| compound | space group | theory | remark | enthalpy of formation [eV/atom] |
|---|---|---|---|---|
| Sr₃NiSb₂O₉ | No. 164 | optB88-vdW | doubtful: it includes the strain energy of another functional's geometry | -2.17 |
| Ba₄Au₂SbP | No. 10 | PBEsol | - | -0.80 |
| Cs₃RbCl₄ | No. 229 | SCAN | - | -2.23 |
| tin sesquiselenide | No. 166 | rVV10 | - | -0.37 |